| Compound | Space group | Functional | Remark | Excess of the smallest direct bandgap over the fundamental bandgap at the DD-r2SCANH level [eV] |
|---|---|---|---|---|
| NdScCl3 | C2/m | DD-r2SCANH | 4f levels left out | 0.19 |
| MgZnSnO4 | Imma | DD-r2SCANH with spin-orbit coupling | - | 0.00 |
| Ga2 O7 Si2 | C2/c | DD-r2SCANH with spin-orbit coupling | - | 0.00 |
| O5 Sc2 Sn1 | Amm2 | DD-r2SCANH with spin-orbit coupling | - | 0.02 |
| BaCaMgAs2 | Cmc21 | DD-r2SCANH with spin-orbit coupling | - | 0.26 |
| Sr2Ca2Sb2O | I4/mmm | DD-r2SCANH with spin-orbit coupling | - | 0.10 |
| HfGeO4 (hafnium germanate) | I4_1/amd | DD-r2SCANH with spin-orbit coupling | - | 0.00 |
| Cs1 O2 Sm1 | P6_3/mmc | DD-r2SCANH | 4f levels left out | 0.14 |
| TaNbO5 | Pnma | DD-r2SCANH with spin-orbit coupling | - | 0.00 |
| Zn5In2S8 | I-4m2 | DD-r2SCANH with spin-orbit coupling | - | 0.00 |
| monoclinic scandium oxyfluoride | P2_1/c | DD-r2SCANH | - | 0.14 |
| Sc2TiO5 | Cmc21 | DD-r2SCANH | - | 0.04 |
| As1 Cd1 P1 | I2_12_12_1 | DD-r2SCANH with spin-orbit coupling | - | 0.59 |
| K2Sb4O11 | C2/m | DD-r2SCANH with spin-orbit coupling | - | 0.04 |
| alpha-magnesium orthogermanate | - | DD-r2SCANH with spin-orbit coupling | - | 0.00 |
| B8 magnesium telluride | - | DD-r2SCANH with spin-orbit coupling | - | 1.43 |
| palmierite-type barium orthophosphate | - | DD-r2SCANH with spin-orbit coupling | - | 0.05 |
| Ag1 Cd2 Ga1 Te4 | I-42m | DD-r2SCANH with spin-orbit coupling | - | 0.00 |
| Se4 Te1 | Cc | DD-r2SCANH with spin-orbit coupling | - | 0.01 |
| Ag2 Mg1 Si1 Te4 | I-4 | DD-r2SCANH with spin-orbit coupling | - | 0.00 |
| defect chalcopyrite ZnGa2S4 | I-4 | DD-r2SCANH with spin-orbit coupling | - | 0.00 |
| O4 Pb1 Zr1 | P2/c | DD-r2SCANH with spin-orbit coupling | - | 0.18 |
| Ba1 H2 O1 | Pnma | DD-r2SCANH with spin-orbit coupling | - | 0.14 |
| anhydrite (calcium sulfate) | Cmcm | DD-r2SCANH | - | 0.53 |